Simulation summary

According to r2SCAN+rVV10, EtNH2 adsorbed on α-cristobalite SiO2(101) with 4.9 single silanols per nm² (undissociated, 0.61 molecules/nm²) (remark: this method missed its lab check) has an adsorption energy (negative if bound) of -0.92 eV.
At the r2SCAN ΔSCF level, an O atom (of a hydroxyl; neighbours Zn at 1.93 Å (which has 4 O), Zn at 2.04 Å (4 O), In at 2.23 Å (6 O); H at 0.999 Å; 1.0 Å from the defect) at interstitial H (charge -1; as a hydroxyl; nearest metals Ga at 2.3 Å, Zn at 2.5 Å, Zn at 2.6 Å, In at 3.0 Å and Zn at 3.1 Å) in a-InGaZnO$_4$ (cooling rate 3 K/ps) (remark: a learned potential made the glass; it may ionize in a larger cell; metals trap two of the electrons, and in HSE06 such forms are almost never as stable as charge +1; without the cell's charged background, about 0.2 eV higher per unit of positive charge) shows a core-level O 1s binding-energy shift (relative to its element's mean in the defect-free film) of 0.77 eV.
According to HSE06, interstitial O in HfO2 [Pca21] (charge +1, spin 1/2, about C1 symmetry, nucleus: O with 1 O at 1.32 Å and 3 Hf at 2.15 to 2.85 Å, part of the defect, 1.32 Å from the atom with the most spin) (remark: this charge is never the stable one; the electron may be partly the host's own) has a net p spin on the atom (in its PAW sphere) of 0.296 electrons.